Simulation summary

Within r2SCAN meta-GGA, a (01-11)-oriented BaNa2S2 surface (#164) is found to have an E_surf of 0.34 J/m2.

Within r2SCAN meta-GGA, a (111)-oriented CuZrHf surface (#129) is found to have an E_surf of 2.08 J/m2.

Within r2SCAN meta-GGA, a (112)-oriented Co4Mn4GeSi3 surface (#6) is found to have an E_surf of 1.97 J/m2.

a (110)-oriented L21 Co2MnAs surface was studied in r2SCAN meta-GGA, where its E_surf equals 1.59 J/m2.

a (001)-oriented Li3Nd2B3O9 surface (#14) was studied in r2SCAN+rVV10, where its E_surf equals 1.24 J/m2.

Within r2SCAN meta-GGA, the (111) surface of Cu3GaS4 (P-43m) is found to have an E_surf of 0.64 J/m2.

a (111)-oriented In3KCl6 surface (#26) was studied in r2SCAN+rVV10 (remark: perhaps lowered by a distortion), where its E_surf equals 0.07 J/m2.

Within r2SCAN meta-GGA, a (210)-oriented Hg3Ag surface (#221) is found to have an E_surf of 0.21 J/m2.

Within r2SCAN meta-GGA, a (10-14)-oriented 3R-TiLiS2 surface is found to have an E_surf of 0.42 J/m2.

a (321)-oriented Be6Cu7 surface (#83) was studied in r2SCAN meta-GGA, where its E_surf equals 1.92 J/m2.

a (10-17)-oriented Ta7Ti5C8 surface (#160) was studied in r2SCAN meta-GGA, where its E_surf equals 2.95 J/m2.

a (100)-oriented PtTl2Se2 surface (#55) was studied in r2SCAN+rVV10, where its E_surf equals 0.35 J/m2.

The (10-13) surface of Ba8PtHf7O24 (P-3m1) was studied in r2SCAN+rVV10 (remark: may be polar), where its E_surf equals 1.44 J/m2.

The (30-31) surface of PF3 (P63mc) was studied in r2SCAN+rVV10, where its E_surf equals 0.09 J/m2.

a (0001)-oriented RhGa2ScO6 surface (#166) was studied in r2SCAN meta-GGA (remark: may be polar), where its E_surf equals 1.38 J/m2.

Within r2SCAN meta-GGA, a (101)-oriented BaSbO3 surface (#87) is found to have an E_surf of 0.35 J/m2.

Within r2SCAN meta-GGA, the (110) surface of Al4GeAs3 (P-43m) is found to have an E_surf of 0.76 J/m2.

The (110) surface of KCo2Al8Si (Cmmm) (no spin) was studied in r2SCAN meta-GGA, where its E_surf equals 1.21 J/m2.

a (111)-oriented AlLiRb2F6 surface (#225) was studied in r2SCAN meta-GGA, where its E_surf equals 0.33 J/m2.

Within r2SCAN meta-GGA, a (010)-oriented BiBO3 surface (#9) is found to have an E_surf of 0.65 J/m2.

Within r2SCAN meta-GGA, a (11-21)-oriented TiSi3C4 surface (#156) (remark: may be polar) is found to have an E_surf of 2.62 J/m2.

Within r2SCAN meta-GGA, the (110) surface of Ge2Se (Cmmm) is found to have an E_surf of 0.50 J/m2.

Within r2SCAN meta-GGA, the (01-11) surface of CaCdS2 (P3m1) is found to have an E_surf of 0.48 J/m2.

Within r2SCAN+rVV10, the (114) surface of ZrTl3 (I4/mmm) is found to have an E_surf of 0.78 J/m2.

a (0001)-oriented GaMgLi2 surface (#166) was studied in r2SCAN meta-GGA, where its E_surf equals 0.50 J/m2.

Within r2SCAN+rVV10, the (110) surface of NbTeI3 (P2/c) is found to have an E_surf of 0.18 J/m2.

Within r2SCAN meta-GGA, a (110)-oriented AuPd3Fe4 surface (#139) is found to have an E_surf of 1.86 J/m2.

Within r2SCAN meta-GGA, the (101) surface of Ho2O2(SO4) (C2/c) is found to have an E_surf of 0.84 J/m2.

Within r2SCAN meta-GGA, a (21-31)-oriented InCuDy surface (#189) is found to have an E_surf of 1.33 J/m2.

Within r2SCAN meta-GGA, a (21-30)-oriented AlYO3 surface (#185) is found to have an E_surf of 0.98 J/m2.

a (11-23)-oriented AlSc3Mg2S8 surface (#166) was studied in r2SCAN meta-GGA, where its E_surf equals 0.78 J/m2.

Within r2SCAN meta-GGA, a (001)-oriented Ga8Cu2Sr surface (#139) is found to have an E_surf of 0.95 J/m2.